Computed values

| Formula | Symmetry | Case | Method | Remark | Result |
|---|---|---|---|---|---|
| TaHfSe4 | P2/m | - | PBE+D3(BJ) | - | ΔE$_{f}$ -1.04 eV atom⁻¹ |
| ordered Al$_{0.5}$Ga$_{0.5}$As | Cm | silicon-on-gallium substitution (SiGa) (site 1 of 2), 12.5% Si | DFT-r2SCAN | - | unit-cell parameter a 14.83 Å; lattice constant b 4.023 Å; unit-cell parameter c 6.919 Å; ⟨d$_{NN}$⟩ (dopant site, 4-fold coordination) 2.411 Å; ΔV/V (per-atom volumes) -0.071 % |
| ZnSiO$_{3}$ | R32 | copper-on-zinc substitution (CuZn), 1 in 8 | DFT-PBEsol | - | energy of substitution 2.26 eV |
| AlYO$_{3}$ | R-3c | (11-20) face, 10.6 Å film | HSE06@PBE | - | CBM depth below vacuum 2.13 eV |
| orthorhombic TiNiSi | Pnma | (010) surface, 3.6 Å film | DFT-PBEsol | - | E$_{surf}$ 2.53 J m-2 |
| Al$_{3}$Sc$_{3}$YN$_{7}$ | R3m | silicon-on-nitrogen substitution (SiN) (site 6 of 7), 4.76% Si | DFT-PBEsol | - | ⟨d$_{NN}$⟩ (dopant site, 6-fold coordination) 2.528 Å; ΔV/V (per-atom volumes) 4.085 % |
| C40 MoSi$_{2}$ | - | (0001) face, 6.6 Å film | DFT-r2SCAN | - | E$_{surf}$ 2.15 J m-2 |
| Ga$_{2}$Te$_{5}$ | I4/m | (100) face, 11.8 Å film | r2SCAN+D3(BJ) | doubtful: it includes the strain energy of another functional's geometry | E$_{surf}$ 0.32 J m-2 |
| LaSb | - | film, in (001) orientation,, about 13 Å thick | DFT-PBE | - | density of states N(E) averaged over approximately E$_{F}$ ± 0.2 eV 0.101 states/eV per atom |
| MgO | - | film, in (110) orientation,, about 8 Å thick, with Cd for the outermost Mg | HSE06@PBE | - | ionization energy 6.47 eV |
| ordered Al$_{0.5}$In$_{0.5}$Te$_{0.5}$Se$_{0.5}$ | - | atomically thin sheet | DFT-r2SCAN | - | alloy formation energy referenced to the corresponding In$_{2}$TeSe and Al$_{2}$TeSe sheets -7.848 meV atom⁻¹ |
| Mo$_{2}$WS$_{3}$Se$_{3}$ | - | atomically thin sheet | DFT (LDA) | doubtful | ionization energy 5.88 eV |
| rock-salt AgCl | Fm-3m | neutral Ag interstitial, 32-atom cell, Cl-rich | DFT-PBE | - | ΔE$_{f}$ 2.53 eV |
| ordered In$_{0.5}$Al$_{1.5}$O$_{3}$ | R3 | neutral aluminum-on-indium antisite (AlIn), 40-atom cell, from the pure elements | DFT-PBEsol | - | ΔE$_{f}$ -3.55 eV |
| Sn$_{2}$Sc | I4$_{1}$/amd | hafnium-on-scandium substitution (HfSc), 12.5% Hf | DFT-PBE | - | unit-cell parameter a 4.260 Å; unit-cell parameter c 31.40 Å; ⟨d$_{NN}$⟩ (dopant site, 12-fold coordination) 3.260 Å; ΔV/V (per-atom volumes) -0.274 % |
| antifluorite Rb$_{2}$Se | - | (111) face, 13.8 Å film | DFT-PBE | - | ionization energy 3.02 eV |